Li₂B₆O₉F₂ in Cc, #9 by r2SCAN → net moment 0.00 μB per atom
CaMg₉Si₁₀As₂₀ in P2₁, #4 by HSE06 → calculated band gap with spin-orbit coupling 2.04 eV